Calculated properties

With CCSD(T)//ωB97X-D3(BJ), we obtain for the vapor-phase conversion of Pt(CH2CHCH2)2 into PtH(CH2CHCH2)2Cl via HCl oxidative addition (remark: the same calculation in ωB97M-V missed its lab check on activation energies; its basis overbinds saddles with such heavy atoms, so the barrier is probably too low) a H(TS) − H(separated reactants) at 298 K on the singlet (S = 0) surface of 87.0 kJ/mol.

With r2SCAN molecular dynamics, we obtain for one impact of a neutral 50 eV Ar atom on hydroxylated monoclinic HfO2(-111), 2.3 terminal and 2.3 bridging OH groups per square nanometre, after 4.6 OH-to-fluorine exchanges per square nanometre (perpendicular incidence, target point 0.1 Å from the highest Hf, line 1.88 Å from F lying 0.6 Å above the top and 0.10 Å from Hf lying 0.4 Å below the top, substrate at 0 K, depth zero at the host's highest atom and negative above it) (remark: the pseudopotentials make the closest collision's repulsion too high; one trajectory, not a mean) an E_kin,proj(t = 0.8 fs) of 50.02 eV, an E_kin,proj(t = 5 fs) of 50.06 eV, an E_kin,proj(t = 9.2 fs) of 50.06 eV, an E_kin,proj(t = 13.4 fs) of 49.40 eV, an E_kin,proj(t = 17.7 fs) of 41.38 eV and an E_kin,proj(t = 22.7 fs) of 1.62 eV.

With r2SCAN with half a core hole, we obtain for an O atom (neighbours Ga at 1.79 Å (which has 4 O), In at 2.15 Å (6 O), In at 2.16 Å (6 O); 3.67 Å from the defect) at an O vacancy (charge 0; the missing O was bonded to 1 In and 2 Zn; nearest metals In at 1.2 Å, Zn at 2.3 Å, Zn at 2.4 Å, In at 3.0 Å and Zn at 3.1 Å) in a-InGaZnO (In:Ga:Zn = 2:1:3) (remark: such values missed their lab check; a learned potential made the glass; includes a lasting rearrangement of the glass) an O K-edge XAS onset shift vs. the same atom in the defect-free structure of -0.31 eV and an O K-edge XANES centroid shift (same atom, with defect minus without) of 0.03 eV.

With RPBE//rev-vdW-DF2, we obtain for the reaction SiH4* + F* → SiH3* + HF* on Si-terminated PtSi(011) (axes b < a < c) precovered with 5.1 F per nm² (surface cell area 1.58 nm²) (remark: the barrier may be too high, as the path starts above the reactants' lowest state) a reverse activation barrier from the separately adsorbed products of 1.70 eV and a ΔEa,app (covered − clean), with gas-phase reference states of 1.46 eV.

Calculations on the gallium–titanium complex (Ga_Zr–Ti_Zr) in monoclinic ZrO2 in P21/c (charge 0, spin 1/2, about C1 symmetry, nucleus: O with 1 Ti at 2.08 Å and 3 Zr at 2.19 to 2.38 Å, 2.47 Å from the atom with the most spin) with r2SCAN on HSE06 geometries (remark: a lower, rearranged state exists) yield a Voronoi spin population of the atom of 0.085 electrons.

With HSE06 on r2SCAN geometries, we obtain for a Ga atom (bonded to 5 O; to 4 O without the defect; 3.64 Å from the defect) at an O vacancy holding one H (charge +1; as H on metal; the missing O was bonded to 2 In, 1 Ga and 1 Zn; nearest metals Ga at 2.1 Å, In at 2.2 Å, Zn at 2.3 Å, In at 2.9 Å and Ga at 3.5 Å) in a-InGaZnO (In:Ga:Zn = 2:3:1) (remark: such values missed their lab check; a learned potential made the glass; the sign means little, as η is near 1) a ⁷¹Ga quadrupole coupling C_Q (eQV_zz/h) of 10.5 MHz.

Calculations on the yttrium–hydrogen complex (Y_Zr–H_i) in hafnium zirconium oxide (HfZrO4) in Pc (total magnetization (μB): 1 for q = +1, 0 for q = 0, metastable minimum for q = 0) with HISS (remark: the same atoms are lower as another defect; the carrier changes its orbital on the way; the host also self-traps holes; such barriers missed their lab check, and real ones can be far lower) yield a nonradiative hole capture barrier in the Marcus approximation, charge state 0 before capture of 0.03 eV.

With rev-vdW-DF2 on r2SCAN+rVV10 geometries, we obtain for one He atom in amorphous As2Se3 (at one cell's bottleneck, centred 2.47 Å from the nearest atom of the undisturbed glass, closest contact He to As 2.77 Å) (remark: not checked against measurements; a learned potential made the glass) an Ea for permeation (highest transition state on the easiest route through the glass vs. the free gas) of 0.33 eV and a migration barrier from the lowest-energy site to the highest saddle point on the most favorable path through the glass of 0.35 eV.

With B2GP-PLYP-D3(BJ)//ωB97X-D3(BJ), we obtain for the gas-phase dissociation MnCp(CO)2(NH3) → MnCp(CO)(NH3) + CO (remark: not checked against measurements; the double hybrid and the other functionals disagree; a ground state's spin is unsure; spin-contaminated) a D_0 of 2.98 eV.

Calculations on an In atom (neighbours O at 2.05, 2.14, 2.15, 2.15 and 2.31 Å; nearest metal Zn at 2.97 Å; 2.11 Å from the defect) with the most spin in its sphere at an O vacancy with one H 2.5 Å away (charge 0; as H on metal; the missing O was bonded to 3 In; the metals nearest to the vacant site are In at 2.1 Å, In at 2.1 Å, In at 2.2 Å, Zn at 2.9 Å and Ga at 3.5 Å) in amorphous InGaZnO4 (cooled at 3 K/ps) with LAK on r2SCAN geometries (remark: a learned potential made the glass; it may ionize in a larger cell; this form is never the stable one in HSE06) yield a Ns↑ − Ns↓ in the atom's PAW sphere of 0.037 electrons, an α minus β p-electron population in the atom's PAW sphere of 0.037 electrons and an on-site d spin population (PAW sphere) of 0.011 electrons.

Calculations on a superlattice of alternating (110) layers of perovskite CaTiO3 and CaZrO3 (fully relaxed P21/c cell, repeat of 1 + 1 cation layers) with PBEsol (remark: not checked against measurements) yield a softest optical mode frequency at Γ (40 atoms per cell, LO-TO splitting not included) of 83 cm⁻¹ and a highest Γ-point optical phonon frequency (40-atom cell, without LO-TO splitting) of 782 cm⁻¹.

With HSE06 on r2SCAN+rVV10 geometries, we obtain for wurtzite-type AlN with zinc substituted on 8.33% and titanium on 8.33% of the cation sites (film orientation (0001), biaxial strain -1%, one Al40Zn4Ti4N48 SQS, switching path: uniform, via layered hexagonal) (remark: not checked against measurements) a ferroelectric switching barrier of 427.6 meV per formula unit.

With optB88-vdW//rev-vdW-DF2, we obtain for the reaction Al(C2H5)(Cp)* → Al(Cp)* + C2H5* on Al-terminated Ni2Al3(10-11) (remark: the same calculation in rev-vdW-DF2 missed its lab check; an adsorbate's ring lies on the surface, and has nearly left its metal; the barrier may be far too high, as the path may not begin at the reactant's lowest pose) an activation energy from the adsorbed reactant of 0.72 eV.

With RPBE//rev-vdW-DF2, we obtain for detachment of C2H5 from surface-bound Al(C2H5), with both C2H5 and Al staying adsorbed, on Al/Ru-terminated RuAl(110) (remark: this method puts whole depositions too far uphill) a ΔEr (each adsorbed species calculated separately) of 0.71 eV.

With PBEsol ΔSCF on r2SCAN+rVV10 geometries, we obtain for a surface Ti atom (bonded to 5 O, and to N of the adsorbate; 0.7 Å below the adsorbate-free surface's top heavy atom) beside intact adsorbed HNMe2 on clean anatase TiO2(101) (surface concentration Γ = 0.86 nm⁻²) (remark: less sure for a transition metal in a compound) a Ti 2p3/2 binding energy shift relative to the substrate peak of -0.06 eV.

Calculations on an O vacancy occupied by a single H atom in amorphous In-Hf-Zn-O (In:Hf:Zn = 3:1:2) with HISS (remark: a learned potential made the glass; not checked against measurements) yield a σ_sites of the minimum single-hop barrier for H moving from a metal to a hydroxyl, q = +1 of 0.33 eV and a spread (1σ) over sites in the smallest single-hop diffusion barrier of H among the cations, charge state +1 of 0.59 eV.

Calculations on an O atom (bonded to 3 Ga; 3.60 Å from the defect) at an O vacancy (charge 0; the missing O was bonded to 3 Ga; nearest metals Ga at 1.3 Å, Ga at 1.4 Å, Ga at 3.0 Å, Ga at 3.2 Å and Ga at 3.5 Å) in amorphous ternary oxide containing gallium and zinc in a mole ratio of 5 to 1 with r²SCAN (remark: not checked against measurements; a learned potential made the glass; includes a lasting rearrangement of the glass; with the core hole its sign may differ) yield an initial-state contribution to the O 1s binding energy shift from the average over O atoms in the defect-free film of 0.13 eV and an initial-state contribution to the O 1s binding energy shift, referenced to the same atom with no defect present of -0.10 eV.

Calculations on the zinc–vacancy complex (Zn_Ga–v_As) in gallium arsenide (GaAs) (charge +1, spin 1/2, about Cs symmetry, nucleus: As with 4 Ga at 2.45 to 2.47 Å, 2.46 Å from the atom with the most spin, mean of 2 alike) with HSE06 (remark: this charge is never the stable one) yield a quadrupole coupling constant e²qQ/h of ⁷⁵As of 28.6 MHz, a quadrupole asymmetry parameter of 0.48, a Voronoi spin population of the atom of 0.039 electrons, a Ns↑ − Ns↓ in the atom's PAW sphere of 0.002 electrons, a net p-electron spin within the atom's projector augmented-wave sphere of 0.016 electrons and an integrated d spin density inside the atomic PAW sphere of 0.001 electrons.

With r2SCAN+rVV10, we obtain for Ti_Al at the 180° (10-10) domain wall in wurtzite AlN (zigzag IDB*, defect charge +1 e, 1 defect/185 Å² of domain wall, wall constrained to stay flat while moving) (remark: not checked against measurements; uncorrected for its images' field, which can attract the wall) an Eb (wall step through the defect, easier direction) of 5.565 eV, an activation energy of the single wall step that crosses the defect, taken in the harder direction of 5.595 eV, an overall energy barrier for the domain wall to pass the defect, easier direction of 6.095 eV and a highest overall energy barrier for domain-wall motion past the defect in the harder direction of 6.099 eV.

Calculations on CO adsorbed on Al/Cu-terminated η2-CuAl(001) (axes b < c < a) with r2SCAN+rVV10//rev-vdW-DF2 (remark: the same calculation in rev-vdW-DF2 missed its lab check on binding energies) yield an adsorption free energy in the harmonic approximation at 200 °C and 10 Pa of 0.30 eV, an adsorption free energy in the harmonic approximation at 300 °C and 10 Pa of 0.52 eV and an adsorption free energy in the harmonic approximation at 400 °C and 10 Pa of 0.74 eV.

With PBEsol, we obtain for boundary diffusion of Mn in hcp Ru along the (11-24)[1-100] symmetric tilt boundary (remark: the same calculation in r2SCAN missed its lab check) an Em of the substitutional Mn–Ru vacancy pair along [1-100] of 1.79 eV, an Em of the substitutional Mn–Ru vacancy pair along [22-4-3] of 1.66 eV, a migration energy of the Mn interstitial or interstitialcy along [1-100] of 2.76 eV and a migration energy of the Mn interstitial or interstitialcy along [22-4-3] of 2.05 eV.

Calculations on the band of the Si-O stretch of OH bonded to Si (mixed with the bend of OH bonded to Si; motion of the slab's own bonds; the lower in wavenumber of 2 such; one mode per cell) at the reacting site after the step O-MoCl4* + N2H4 → O-MoCl3(NHNH2)* + HCl (earlier: MoCl5 binds at O-H and loses Cl as HCl) on (101) surface of α-cristobalite SiO2 with 4.9 Q³ silanols/nm² (cell area 1.6 nm²) with PBEsol (remark: the product may have lower forms) yield an average length of the stretching bonds of 1.627 Å.

With binary-encounter-Bethe (BEB) theory on Hartree-Fock orbitals with an ωB97M-V threshold, we obtain for gaseous GeHEt2 (name: diethylhydridogermanium) (remark: this method missed its lab check) a peak electron-impact total ionization cross section (TICS) of 15.2 Å².

Calculations on iridium substituting for silicon (Ir_Si) in 3C-SiC (3C polytype, charge 0, spin 1/2, about Cs symmetry, nucleus: C with 4 Si at 1.88 to 1.89 Å, 4.77 Å from the atom with the most spin, mean of 2 alike, the 3rd highest in isotropic coupling's size of 4 such) with DD-PBE0 on HSE06 geometries (remark: probably depends on the cell's size) yield an isotropic ¹³C hyperfine coupling constant of 12.4 MHz, a dipolar part of the ¹³C hyperfine interaction, (A∥ − A_iso)/2 of 0.62 MHz and a Voronoi spin population of the atom of 0.008 electrons.